{"formula": "In5AlP6", "sg": "#156", "xc": "PET-MAD-S 1.6 (machine-learned potential)", "isotropic shear modulus μ (Hill approximation) [GPa]": 32.69, "E_VRH [GPa]": 84.41, "elastic modulus C11 [GPa]": 113.4, "elastic modulus C12 [GPa]": 51.16, "elastic modulus C13 [GPa]": 34.64, "elastic modulus C33 [GPa]": 139.0}
{"formula": "CsTlHfF6", "sg": "#149", "xc": "DFT-PBEsol", "isotropic shear modulus μ (Hill approximation) [GPa]": 5.36, "E_VRH [GPa]": 14.42, "elastic modulus C11 [GPa]": 33.58, "elastic modulus C12 [GPa]": 25.03, "elastic modulus C13 [GPa]": 10.02}